Calculated properties

At the HSE06 level, KLi₂LaBi₂ in P3̄m1 shows an electron band mass of 0.67 m₀. At the PBEsol level, anticotunnite lithium oxide (at 12 GPa) shows an electron band mass of 0.95 m₀. At the r²SCAN level, CaZrTeO₆ in P312 shows an electron band mass of 0.57 m₀. According to PBEsol, Rb₂CaMgSb₂ in I4mm has an electron band mass of 0.17 m₀. At the rVV10 level, As₂SeSBr₂ in Pm shows an electron band mass of 0.24 m₀. At the SCAN level, PbAg₂GeO₄ in I222 (at 8 GPa) shows an electron band mass of 0.72 m₀. According to LDA, Mg₂HgZnS₄ in P3m1 has an electron band mass of 0.16 m₀. According to PBEsol, BeCaO₂ in I4̄2d (remark: doubtful) has an electron band mass of 2.88 m₀. At the r2SCAN+D3(BJ) level, C₄H₁₀ in P2₁/c (-3.6% biaxial strain in the (001) plane, other dimensions held) (remark: doubtful: two programs disagree under rVV10) shows an electron band mass of 1.91 m₀. At the HSE06+D3 level, CO2 in Pbcn (at 1 GPa) shows an electron band mass of 0.71 m₀. According to HSE06, Cd3BeS2Te2 in Pm (+0.75% biaxial strain in the (001) plane) has an electron band mass of 0.17 m₀. According to PBEsol, Hf₂TiSiO₈ in Cmm2 (-2% biaxial strain in the (001) plane) (remark: doubtful) has an electron band mass of 1.55 m₀. At the LDA level, Te₂AsPCl₂ in Cm shows an electron band mass of 0.28 m₀. According to r²SCAN, double perovskite strontium aluminum tantalate (+1.5% biaxial strain in the (110) plane) has an electron band mass of 0.86 m₀. According to PBEsol, MgCd₄S₄Te in I4̄m2 has an electron band mass of 0.12 m₀. According to rMS-RPBEl, La₂MoO₆ in I4̄2m (remark: doubtful) has an electron band mass of 2.18 m₀.